Simulation summary

compound  space group  system  method  remark  result
In2Te  Cmcm, orthorhombic  under biaxial strain of -2% in the (100) plane  PET-OMAD-S (machine-learned potential)  without LO-TO splitting  maximum zone-center phonon frequency (no LO-TO splitting) 128 cm^-1
K2ZnO2  I4/mmm, tetragonal  -  SevenNet-0 (machine-learned potential)  -  second-order elastic constant C44 8.62 GPa; Hill-averaged Poisson ratio 0.306; longitudinal sound velocity vl (polycrystalline) 4.000 km/s; transverse elastic wave velocity in the polycrystal 2.116 km/s; Debye characteristic temperature from elastic data 254.2 K